Simulation summary

* wurtzite zinc(II) oxide (P63mc, no. 186), Na-Ag pair (Na_Zn–Ag_Zn), charge -1, spin 1/2, about Cs symmetry, nucleus: Zn with 4 O at 1.92 to 1.97 Å, 3.27 Å from the atom with the most spin, mean of 2 alike: r2SCAN on HSE06 geometries (remark: sensitive to the k-mesh; the isotropic part lacks core polarization) isotropic hyperfine coupling constant of ⁶⁷Zn -7.64 MHz, Zn-67 anisotropic HFCC A_dip (A∥ = A_iso + 2A_dip) -0.96 MHz
* InGaZnO4 (P2/m), Li on Zn's site next to Zn on Ga's site, Ga and Zn ordered in rows, charge -1, spin 1/2, about C1 symmetry, nucleus: Zn with 4 O at 1.97 to 1.99 Å, 1.97 Å from the atom with the most spin: PBEsol on HSE06 geometries (remark: the isotropic part lacks core polarization) isotropic hyperfine coupling constant of ⁶⁷Zn -19.0 MHz, Zn-67 anisotropic HFCC A_dip (A∥ = A_iso + 2A_dip) -2.33 MHz